* a free-standing (100) film of 6 cation layers cut from polar orthorhombic (Pca21) ZrO2, polar axis c, with 2 × (O replaced by NH) on each face per 26 Å² cell: r²SCAN+rVV10 (remark: not checked against measurements) effective coordination number (ECN) in cation layer 1 from the surface, top and bottom averaged 4.9, effective coordination number (ECN) in cation layer 2 from the surface, top and bottom averaged 6.5, effective coordination number (ECN) in cation layer 3 from the surface, top and bottom averaged 6.7
* substrate-free Hf₀.₅Zr₀.₅O₂ film with a thickness of 5 cation layers, cut parallel to the (111) plane of the polar Pca21 crystal, polarization along c, Hf and Zr on alternating planes, (1×2) surface cell of 91 Å² with 1 OH⁻ bound to the positive side and 1 H⁺ to the negative side: r²SCAN+rVV10 (remark: not checked against measurements) CN_eff (cation layer 1 from the polarization's positive face) 5.8, CN_eff (cation layer 2 from the polarization's positive face) 6.7, CN_eff (cation layer 3 from the polarization's positive face) 6.8, CN_eff (cation layer 4 from the polarization's positive face) 6.7, CN_eff (cation layer 5 from the polarization's positive face) 5.8
* (0001)-cut slab of B4 (wurtzite, P63mc) AlN with 4 cationic layers and vacuum on both sides, 2×2 cell (33 Å²), adsorbed ion pairs at 3 per cell, F⁻ on the positive face, H⁺ on the negative face: r²SCAN+rVV10 (remark: not checked against measurements) CN_eff (cation layer 1 from the polarization's positive face) 3.8, CN_eff (cation layer 2 from the polarization's positive face) 4.0, CN_eff (cation layer 3 from the polarization's positive face) 4.0, CN_eff (cation layer 4 from the polarization's positive face) 3.9
* t-HfO₂ (112) slab in vacuum (P42/nmc, 8 cation layers), Miller indices refer to a 3.6 × 3.6 × 5.2 Å cell, 1×2 supercell, clean surfaces: r²SCAN+rVV10 (remark: not checked against measurements; it may have no barrier to the lower form; only metastable) effective coordination number (ECN) in cation layer 1 from the surface, top and bottom averaged 5.2, effective coordination number (ECN) in cation layer 2 from the surface, top and bottom averaged 6.0, effective coordination number (ECN) in cation layer 3 from the surface, top and bottom averaged 7.0, effective coordination number (ECN) in cation layer 4 from the surface, top and bottom averaged 6.5